DFT results

When tetragonal In2Mg6Eu (No. 123) is calculated with r2SCAN meta-GGA, the formation energy from the elements is -0.2 eV per atom.

When trigonal AlZnCu4Zr2 (No. 164) (on the lattice of Zr2Ni4ZnAl) is calculated with r2SCAN+rVV10, the density of states within about 0.2 eV of the Fermi energy is 0.437 states/eV per atom.

We ran HISS on trigonal ordered TlGaS1.5Te0.5 (No. 156) (at 0.5 GPa) and found that its calculated bandgap energy is 0.9 eV.

When ε-indium monoselenide is calculated with r2SCAN+D3(BJ) (remark: doubtful: two programs disagree under rev-vdW-DF2), the lattice thermal conductivity in the c direction at room temperature is 1.302 W/m-K. In experiments on InSe (γ, R3m), the thermal conductivity is 1.74 W/(m K) (along c).

We ran DFT (PBEsol) on tetragonal ZnNiY2 (No. 123) and found that its lowest optical-branch frequency at the BZ center (negative for an imaginary mode) is 95.33 cm^-1.

We ran DFT (PBEsol) on alpha-titanium and found that its a is 2.902 Å, its c lattice constant is 4.586 Å, its crystallographic density D_x is 4.753 g/cm³, its mean nearest-neighbor separation is 2.840 Å and its average distance d_avg from Ti to the 12 nearest atoms is 2.871 Å. As measured, Ti (P63/mmc) has a = 2.95, c = 4.684 Å (α, hP2, 298 K) and a density of 4.54 g/cm³ (α (hcp), 293 K).

We ran DFT-LDA on Ta2Si (I4/mcm) (+2.4% uniaxial strain along [100]) and found that its density of states within about 0.2 eV of the Fermi energy is 0.567 states/eV per atom, its strain-induced change in total energy is 6.453 meV per atom and its uniaxial stress σ (positive in tension) is 5.716 GPa.

We ran DFT-LDA on rhombohedral Bi2Sr3O8 (No. 166) and found that its electron band mass is 0.25 m_e.

When Rb2CdGeS4 (I-4) is calculated with DD-RSH-CAM, the calculated lowest direct bandgap is 4.183 eV.

When hexagonal AuCaAs (No. 187) (+3% uniaxial strain along [1-100]) is calculated with r2SCAN meta-GGA, the lowest optical-branch frequency at the BZ center (negative for an imaginary mode) is 34.02 cm^-1.

When NaLuTe2 (P-3m1) is calculated with PET-OMat-S (machine-learned potential) (remark: without LO-TO splitting), the highest-frequency Γ mode without LO–TO splitting is 167 cm^-1.

We ran r2SCAN meta-GGA on orthorhombic ordered Ti0.5Zr1.5Ga (No. 42) and found that its intrinsic resistivity at 300 K is 50 μΩ cm.